First-principles data

1. In5AlN6 (Cm), Hg substituting for In (site 4 of 5), 1 in 15: revTPSS (remark: doubtful: the moment doesn't fit the electron count, so bands are partly filled on this k-mesh) net spin moment of the cell 0.722 μB, largest spin moment on one atom 0.102 μB
2. pyrochlore Y2Hf2O7 (Fd-3m): SevenNet-l3i5 (machine-learned potential) volume 13.2 Å³/atom
3. Al4SnO8 (C2/m), Cl on the O site (next to 4 Al), 1 in 24: GGA-PBEsol calculated widest gap near the Fermi level 3.001 eV, calculated gap between filled and empty levels 0.000 eV
4. PbFCl-type BaFCl, O on the F site, 25% O: mBJ net spin moment of the cell 1 μB, largest spin moment on one atom 0.748 μB